compound	symmetry	theory	formation energy [eV/atom]	measured
orthorhombic magnesium orthosilicate	#51	r²SCAN	-3.02	Mg2SiO4 (Pnma): formation enthalpy = -2174 kJ/mol, or -3.2189 eV/atom (298 K)
pilsenite (Bi4Te3)	-	r2SCAN+rVV10	-0.20	-
Mg2SeS	R-3m	r2SCAN+rVV10	-1.57	-
Sc3Hf5N8	R-3m	r²SCAN	-2.08	-